Computed values

A surface Si atom (bonded to 3 C, and to O of the adsorbate; 0.1 Å above the adsorbate-free surface's top heavy atom) beside reacted H2O (split into OH (on Si) and H (on C)) on bare 4H-SiC(11-20) (coverage 0.93 per nm²) was studied in r²SCAN+rVV10 (remark: other products may be lower), where its smallest bonded Si–C distance equals 1.82 Å, its distance from Si to its farthest bonded C neighbor equals 1.95 Å and its d(Si–O_ads) equals 1.65 Å.